Simulation summary

At the LAK on r2SCAN geometries level, an In atom (bonded to 6 O; 3.81 Å from the defect) at an O vacancy holding one H (charge -1; as H on metal; the missing O was bonded to 3 In and 1 Zn; nearest metals In at 1.7 Å, In at 2.3 Å, In at 2.5 Å, In at 2.5 Å and Zn at 3.5 Å) in a-In-Zn-O (cation ratio In:Zn = 1:1) (remark: such values missed their lab check, which had only other elements; a learned potential made the glass; it may ionize in a larger cell; metals trap two of the electrons, and in HSE06 such forms are almost never as stable as charge +1) shows a C_Q(¹¹⁵In) of 228 MHz.

At the transition-state theory on r2SCAN+rVV10 level, the reaction O-H* + HfCp2Cl2 → O-Hf(C5H5)Cl2* + CpH (HfCp2Cl2 = dichlorobis(cyclopentadienyl)hafnium) at a full inhibitor layer of acetylacetone (enol) (bound by Hacac + OH* → C5H7O2* + H2O; 3.3 per nm²), less one molecule per cell, on amorphous HfO₂ with 6.7 OH per 100 Å² of surface (A = 1.19 nm², P = 10 Pa) (remark: not checked against measurements; from a constrained structure, not a true saddle; one patch of a glass that a learned potential made; with estimated vibrations) shows a common logarithm of the net per-site reaction rate in s⁻¹ at 150 °C, competition from other reactions ignored of -25.6, a common logarithm of the net per-site reaction rate in s⁻¹ at 250 °C, competition from other reactions ignored of -21.1 and a common logarithm of the net per-site reaction rate in s⁻¹ at 350 °C, competition from other reactions ignored of -18.1.

At the DFT (r2SCAN) level, beta-MgPd₃ (remark: not checked against measurements) shows a relative Fermi surface area of closed hole-like pockets of 44 % and a closed electron pockets, proportion of FS area of 56 %.

According to r2SCAN-D4//ωB97X-D3(BJ), the gas-phase ion-pair formation e⁻ + CH2FCH2F → CH2FCH2⁺ (rearranged) + F⁻ + e⁻ (parent molecule: 1,2-difluoroethane) (remark: not checked against measurements) has a thermochemical threshold at 0 K of 9.08 eV.

At the ωB97X-D3(BJ) level, gaseous RhO3⁺ (triplet, cation of: rhodium trioxide) (remark: a ground state's spin is unsure) shows a Hirshfeld charge on Rh of 1.10 e, a Hirshfeld charge on each O atom of -0.03 e, a Hirshfeld spin population on the Rh atom of 0.95, a minimum Hirshfeld spin population on any O atom of -0.82 and a highest oxygen atomic spin population (Hirshfeld) of 0.93.

At the r2SCAN+rVV10 level, the reaction O-SiH2(NEt2)* + N2O → O-SiH(NEt2)(OH)* + N2 (oxidant's insertion; following O-H* + SiH2(NEt2)2 → O-SiH2(NEt2)* + HNEt2; the grafted Si is bonded to one O of the surface) on alpha-cristobalite SiO₂ (101) surface, single silanol coverage 4.9 /nm² (lateral cell area of 1.63 nm²) shows a q_B(reacting Si, TS) of 3.09 e, a q_B(reacting H, TS) of -0.45 e, a q_B(reacting N, TS) of 0.09 e and a q_B(reacting O, TS) of -0.61 e.

At the transition-state theory with Eckart tunneling on ωB97M-V//ωB97X-D3(BJ) level, the gas-phase reaction WF6 + Si(OH)(OSiH3)3 → W(OSi(OSiH3)3)F5 + HF (second reactant: a molecular model of a lone silanol; surface modeled: silica) (remark: not checked against measurements) shows a log10(k_∞/k_coll) at 100 °C of -14.0, a log10(k_∞/k_coll) at 200 °C of -12.5, a log10(k_∞/k_coll) at 300 °C of -11.5 and a log10(k_∞/k_coll) at 400 °C of -10.8.

At the RPBE level, a Si dangling bond, Si_3 backbonds, near the SiO₂/Si₀.₇₅Ge₀.₂₅(001) interface with Si₀.₇₅Ge₀.₂₅ pseudomorphic to Si (0.8 Å into the Si0.75Ge0.25 from interface 2, total charge 0, reaction: Si-H + H2O → Si-OH + H2) (remark: one path at one site in one model; not checked against measurements) shows an E_IS − [E(neutral passivated site) + E(H₂O, gas)] of 0.94 eV, a transition-state energy relative to the isolated neutral passivated site and gas-phase H₂O of 2.07 eV and a product-state energy referenced to the isolated neutral passivated defect and gaseous H₂O of 0.72 eV.

At the HSE06 on r2SCAN geometries level, a Zn atom (bonded to 4 O; 3.00 Å from the defect) at an O vacancy (charge +2; the missing O was bonded to 3 In and 1 Ga; nearest metals In at 1.7 Å, Ga at 2.5 Å, In at 2.5 Å, In at 2.6 Å and Zn at 3.0 Å) in low-density a-InGaZnO₄ (ρ = 5.53 g/cm³) (remark: such values missed their lab check; a learned potential made the glass; includes a lasting rearrangement of the glass) shows a zinc-67 quadrupolar coupling C_Q of -19.9 MHz.

According to PBE0-D3(BJ), the gas-phase reaction Ge(NMe2)4 + HF → GeF(NMe2)3 + HNMe2 has an imaginary frequency of the transition state (absolute value) of 159 cm-1, a F···H separation in the TS structure for the bond undergoing scission of 1.416 Å, a Ge···N separation in the TS structure for the bond undergoing scission of 2.021 Å, a d(N-H) of the forming bond in the transition state of 1.079 Å and a d(Ge-F) of the forming bond in the transition state of 2.341 Å.

At the r2SCAN ΔSCF level, a pair made of carbon incorporated on the silicon sublattice and carbon incorporated on the nitrogen sublattice (C_Si–C_N) in beta-silicon nitride (P6₃/m) (charge +3, on the N site with 3 Si at 1.73 to 1.74 Å, atom: N with 1 C at 1.32 Å and 2 Si at 1.78 to 1.95 Å, 1.3 Å from the defect) (remark: such values missed their lab check; less sure, as charge may have moved towards the hole) shows a N 1s XPS chemical shift vs. the equivalent site in the defect-free crystal of 3.42 eV, a N 1s BE shift referenced to the mean over N sites in the pristine host of 3.53 eV and a final-state contribution to the N 1s core-level shift relative to the same site in the perfect crystal of -0.64 eV.

According to r2SCAN+rVV10, antipolar orthorhombic (Pbca) HfO2 with Sr on 3.12% of the cation sites and compensating vacancies on 1.56% of the O sites (clamped to the polar phase's (111) plane at -2% biaxial strain, in its own lowest orientation, one quasi-random Hf31SrO63 cell) (remark: not checked against measurements) has a shortest axis of the pseudocubic unit cell of 4.969 Å, an intermediate edge length of the pseudocubic cell of 5.040 Å and a length of the longest pseudocubic cell edge of 5.196 Å.